Computed values

(100)-oriented NbRu₃ surface (I4/mmm, tetragonal), t_film = 3.8 Å
functional: DFT (PBEsol)
work function: 4.3 eV

Cs2RbNa15As6 (P31m)
functional: M11
computed bandgap: 4.4 eV

VO₂, (110) surface slab, t ≈ 13 Å, outermost O atoms replaced with Se
functional: DFT (r2SCAN)
magnetic moment per atom: 0.4 Bohr magnetons per atom

Mn₂Fe₂CoPd₂Ni (Fmmm, orthorhombic)
functional: hybrid DFT (HSE06)
remark: doubtful: it includes the strain energy of another functional's geometry
energy relative to the composition-weighted average of Fe₄CoPd₂Ni and Mn₄CoPd₂Ni in their I4/mmm forms: 67.87 meV atom⁻¹

Cs₃YF₆ (P-1, triclinic)
functional: r2SCAN+rVV10
computed largest eigenvalue gap in the neighborhood of the Fermi level: 6.917 eV
computed highest occupied to lowest unoccupied eigenvalue gap: 6.917 eV

orthorhombic BaTiO₃, Ca substitutional on Ba, site fraction 1/8
functional: hybrid DFT (HSE06)
computed largest eigenvalue gap in the neighborhood of the Fermi level: 3.738 eV
computed highest occupied to lowest unoccupied eigenvalue gap: 3.738 eV
experiment: undoped BaTiO3 (tetragonal, P4mm): band gap = 3.2 eV (approximate)

Ta13Nb3 (Amm2), neutral Ta vacancy (site 2 of 7), 32-atom cell, Nb-rich
functional: N12
remark: doubtful: it includes the strain energy of another functional's geometry
ΔEf: 3.2 eV

Cu3Au-type PtNi₃, Sc substitutional on Ni, site fraction 1/24
functional: optPBE-vdW
remark: doubtful
total spin moment ms of the cell: 14.91 μB

(010)-oriented beta-SrHN surface, t_film = 3.9 Å
functional: hybrid DFT (HSE06)
computed bandgap: 2.2 eV

ZrAg₄ (Immm, orthorhombic)
functional: r2SCAN+SOC
N(E) within ~0.2 eV of EF: 0.431 states/eV per atom

TiMnRhGe (F-43m, cubic)
functional: DFT (PBEsol)
Voigt–Reuss–Hill shear modulus: 108.4 GPa
Young's modulus E in the Hill approximation: 280.6 GPa
elastic stiffness constant C11: 377.9 GPa
elastic stiffness constant C12: 152.4 GPa
elastic stiffness constant C44: 105.5 GPa

(100)-oriented Cs₂GeCl₅Br surface (I4mm, tetragonal), t_film = 7.3 Å
functional: r2SCAN+SOC
remark: doubtful: it includes the strain energy of another functional's geometry
E_surf: 0.1 J/m²